Computed values

compound & space group & method & result \\
\hline
TlGeI$_3$ & Pnma, orthorhombic & r²SCAN+rVV10 & square root of the per-axis mean-square displacement (MSD) of Tl at 0 K 0.053 Å; square root of the per-axis mean-square displacement (MSD) of Ge at 0 K 0.055 Å; square root of the per-axis mean-square displacement (MSD) of I at 0 K 0.048 Å \\
chalcopyrite GaAgSe$_2$ & I$\bar{4}$2d, tetragonal & r²SCAN+rVV10 & square root of the per-axis mean-square displacement (MSD) of Ag at 0 K 0.056 Å; square root of the per-axis mean-square displacement (MSD) of Ga at 0 K 0.046 Å; square root of the per-axis mean-square displacement (MSD) of Se at 0 K 0.046 Å \\
CuNd3GeS7 & #173 & r2SCAN & square root of the per-axis mean-square displacement (MSD) of Nd at 0 K 0.036 Å; square root of the per-axis mean-square displacement (MSD) of Cu at 0 K 0.049 Å; square root of the per-axis mean-square displacement (MSD) of Ge at 0 K 0.040 Å; square root of the per-axis mean-square displacement (MSD) of S at 0 K 0.051 Å \\
lithium platinum hydride (Li$_5$Pt$_2$H$_9$) & I4/mcm, tetragonal & r2SCAN & square root of the per-axis mean-square displacement (MSD) of Li at 0 K 0.103 Å; square root of the per-axis mean-square displacement (MSD) of Pt at 0 K 0.035 Å; square root of the per-axis mean-square displacement (MSD) of H at 0 K 0.152 Å \\
Zn$_2$GeSiP$_4$ & I$\bar{4}$, tetragonal & r2SCAN & square root of the per-axis mean-square displacement (MSD) of Zn at 0 K 0.045 Å; square root of the per-axis mean-square displacement (MSD) of Ge at 0 K 0.039 Å; square root of the per-axis mean-square displacement (MSD) of Si at 0 K 0.047 Å; square root of the per-axis mean-square displacement (MSD) of P at 0 K 0.047 Å \\
La3Ta2N6 & I4/mmm & r2SCAN & square root of the per-axis mean-square displacement (MSD) of La at 0 K 0.034 Å; square root of the per-axis mean-square displacement (MSD) of Ta at 0 K 0.026 Å; square root of the per-axis mean-square displacement (MSD) of N at 0 K 0.061 Å \\
ScAl(BO3)2 & R-3 & r2SCAN & square root of the per-axis mean-square displacement (MSD) of Sc at 0 K 0.041 Å; square root of the per-axis mean-square displacement (MSD) of Al at 0 K 0.043 Å; square root of the per-axis mean-square displacement (MSD) of B at 0 K 0.050 Å; square root of the per-axis mean-square displacement (MSD) of O at 0 K 0.051 Å \\
palladium silicide (Pd$_2$Si) & Pnma, orthorhombic & r2SCAN & square root of the per-axis mean-square displacement (MSD) of Pd at 0 K 0.037 Å; square root of the per-axis mean-square displacement (MSD) of Si at 0 K 0.049 Å \\
GaAgTeSe & Cc, monoclinic & r²SCAN+rVV10 & square root of the per-axis mean-square displacement (MSD) of Ag at 0 K 0.054 Å; square root of the per-axis mean-square displacement (MSD) of Ga at 0 K 0.046 Å; square root of the per-axis mean-square displacement (MSD) of Te at 0 K 0.042 Å; square root of the per-axis mean-square displacement (MSD) of Se at 0 K 0.046 Å \\
barium tantalum oxide (Ba$_3$Ta$_4$O$_{12}$) & Im$\bar{3}$m, cubic & r2SCAN & square root of the per-axis mean-square displacement (MSD) of Ba at 0 K 0.033 Å; square root of the per-axis mean-square displacement (MSD) of Ta at 0 K 0.025 Å; square root of the per-axis mean-square displacement (MSD) of O at 0 K 0.054 Å \\
zinc tin oxide (Zn$_2$SnO$_4$) & P4$_1$22, tetragonal & r2SCAN & square root of the per-axis mean-square displacement (MSD) of Zn at 0 K 0.041 Å; square root of the per-axis mean-square displacement (MSD) of Sn at 0 K 0.031 Å; square root of the per-axis mean-square displacement (MSD) of O at 0 K 0.053 Å \\
scandium tin telluride (Sc$_2$SnTe$_4$) & C2/m, monoclinic & r²SCAN+rVV10 & square root of the per-axis mean-square displacement (MSD) of Sc at 0 K 0.051 Å; square root of the per-axis mean-square displacement (MSD) of Sn at 0 K 0.048 Å; square root of the per-axis mean-square displacement (MSD) of Te at 0 K 0.041 Å \\
Na-Au-Bi compound Na$_2$AuBi & Cmcm, orthorhombic & r²SCAN+rVV10 & square root of the per-axis mean-square displacement (MSD) of Na at 0 K 0.081 Å; square root of the per-axis mean-square displacement (MSD) of Au at 0 K 0.044 Å; square root of the per-axis mean-square displacement (MSD) of Bi at 0 K 0.038 Å \\
niobium silicide (Nb$_5$Si$_3$) & I4/mcm, tetragonal & r2SCAN & square root of the per-axis mean-square displacement (MSD) of Nb at 0 K 0.032 Å; square root of the per-axis mean-square displacement (MSD) of Si at 0 K 0.043 Å \\
RuNiLaSrO$_6$ & Pc, monoclinic & r²SCAN+U & square root of the per-axis mean-square displacement (MSD) of Sr at 0 K 0.040 Å; square root of the per-axis mean-square displacement (MSD) of La at 0 K 0.035 Å; square root of the per-axis mean-square displacement (MSD) of Ni at 0 K 0.038 Å; square root of the per-axis mean-square displacement (MSD) of Ru at 0 K 0.029 Å; square root of the per-axis mean-square displacement (MSD) of O at 0 K 0.058 Å \\
beta-Ca$_2$SiO$_4$ & P2$_1$/c, monoclinic & r2SCAN & square root of the per-axis mean-square displacement (MSD) of Ca at 0 K 0.048 Å; square root of the per-axis mean-square displacement (MSD) of Si at 0 K 0.041 Å; square root of the per-axis mean-square displacement (MSD) of O at 0 K 0.059 Å \\
BaSiN$_2$ & Cmce, orthorhombic & r2SCAN & square root of the per-axis mean-square displacement (MSD) of Ba at 0 K 0.037 Å; square root of the per-axis mean-square displacement (MSD) of Si at 0 K 0.041 Å; square root of the per-axis mean-square displacement (MSD) of N at 0 K 0.057 Å \\
BaPt & P63/mmc & r2SCAN & square root of the per-axis mean-square displacement (MSD) of Ba at 0 K 0.042 Å; square root of the per-axis mean-square displacement (MSD) of Pt at 0 K 0.037 Å \\
Zn2SeS & R3m & r2SCAN & square root of the per-axis mean-square displacement (MSD) of Zn at 0 K 0.048 Å; square root of the per-axis mean-square displacement (MSD) of Se at 0 K 0.041 Å; square root of the per-axis mean-square displacement (MSD) of S at 0 K 0.050 Å \\
YHSe & P$\bar{6}$m2, hexagonal & r2SCAN & square root of the per-axis mean-square displacement (MSD) of Y at 0 K 0.036 Å; square root of the per-axis mean-square displacement (MSD) of H at 0 K 0.132 Å; square root of the per-axis mean-square displacement (MSD) of Se at 0 K 0.039 Å \\
Cd$_2$GeP$_4$ & Pnma, orthorhombic & r2SCAN & square root of the per-axis mean-square displacement (MSD) of Cd at 0 K 0.045 Å; square root of the per-axis mean-square displacement (MSD) of Ge at 0 K 0.041 Å; square root of the per-axis mean-square displacement (MSD) of P at 0 K 0.050 Å \\
half-Heusler NiTmSb & - & r2SCAN & square root of the per-axis mean-square displacement (MSD) of Tm at 0 K 0.031 Å; square root of the per-axis mean-square displacement (MSD) of Ni at 0 K 0.043 Å; square root of the per-axis mean-square displacement (MSD) of Sb at 0 K 0.033 Å \\
manganese nickel arsenide (MnNiAs) & P$\bar{6}$2m, hexagonal & r2SCAN & square root of the per-axis mean-square displacement (MSD) of Mn at 0 K 0.047 Å; square root of the per-axis mean-square displacement (MSD) of Ni at 0 K 0.046 Å; square root of the per-axis mean-square displacement (MSD) of As at 0 K 0.039 Å \\
K2SrP2O6 & C2/m & r2SCAN & square root of the per-axis mean-square displacement (MSD) of K at 0 K 0.063 Å; square root of the per-axis mean-square displacement (MSD) of Sr at 0 K 0.040 Å; square root of the per-axis mean-square displacement (MSD) of P at 0 K 0.043 Å; square root of the per-axis mean-square displacement (MSD) of O at 0 K 0.068 Å \\